First-principles data

[PBE+D3(BJ)] GeSSe (space group P3m1): density ρ = 4.886 g/cm³, average distance from each atom to its closest neighbor = 2.481 Å, lattice constant a = 3.508 Å, unit-cell edge length c = 5.856 Å, ⟨d⟩ from the Ge site to its 6 NNs = 2.495 Å; vs experiment: GeSSe (α): density = 4 g/cm³
[DFT (LDA)] trigonal NiPtRuFe3 (space group P3m1) (remark: not the ground state): density ρ = 12.30 g/cm³, average distance from each atom to its closest neighbor = 2.380 Å, lattice constant a = 4.023 Å, unit-cell edge length c = 5.032 Å, ⟨d⟩ from the Ru site to its 11 NNs = 2.536 Å